Zn3MgSe4 in P-43m, cubic, Se-site As, chemically ordered alloy; DD-RSH-CAM (remark: this method missed its lab check on levels); free-to-bound emission linewidth at 300 K (electron capture in charge state 0): 0.42 eV